SevenNet-0 (machine-learned potential) gives AgInSnO₄ [I-4] an average volume per atom of 18.8 Å³/atom. optPBE-vdW predicts that InCuSe₂ [R-3m] has a near-Fermi-level density of states (DOS, window half-width ≈ 0.2 eV) of 0.136 states/eV per atom, a second-order elastic constant C11 of 53.48 GPa, a second-order elastic constant C12 of 24.18 GPa, a second-order elastic constant C13 of 33.17 GPa, a second-order elastic constant C33 of 155.7 GPa and a second-order elastic constant C44 of 1.28 GPa.